{"formula": "KLa5Bi2Se6", "sg": "C2, No. 5", "xc": "r2SCAN", "volume [Å³ per atom]": 30}